Crystal  Space group  Case  Method  Remark  Result
BaPr2CuO5  P4/mbm, No. 127  -  r²SCAN  -  cell volume per atom 14.9 Å3/atom
Sc2S3  Fddd, No. 70  mobile holes (h⁺)  r2SCAN with spin–orbit coupling  -  (S²σ/τ)_max at room temperature subject to abs(S) ≥ 100 μV/K 8.0 ×10¹⁰ W/(m K² s)
Cu2SiSe3  Cmc21  -  r²SCAN  -  elastic stiffness C44 24.6 GPa; elastic stiffness C55 27.3 GPa; elastic stiffness C66 30.5 GPa
K2TiF6  P63mc, No. 186  electrons as charge carriers  r2SCAN with spin–orbit coupling  The electrons are so heavy that they may hop rather than move in bands, which the calculation assumes  thermoelectric power (TEP) at 900 K with doping of 1e+18 per cubic centimetre -923 μV/K; thermoelectric power (TEP) at 900 K with doping of 1e+19 per cubic centimetre -725 μV/K; thermoelectric power (TEP) at 900 K with doping of 1e+20 per cubic centimetre -526 μV/K; thermoelectric power (TEP) at 900 K with doping of 1e+21 per cubic centimetre -326 μV/K